Computed values

1. amorphous In-Zn-O with In:Zn = 1:5, O atom (bonded to 2 In and 2 Zn; 2.94 Å from the defect) at interstitial H (charge -1; as a hydroxyl; nearest metals Zn at 2.3 Å, Zn at 2.3 Å, Zn at 2.6 Å, In at 2.6 Å and In at 2.6 Å): r2SCAN (remark: such values missed their lab check; a learned potential made the glass; metals trap two of the electrons, and in HSE06 such forms are almost never as stable as charge +1) ¹⁷O quadrupole coupling constant (C_Q) 3.25 MHz, electric-field-gradient (EFG) asymmetry η 0.28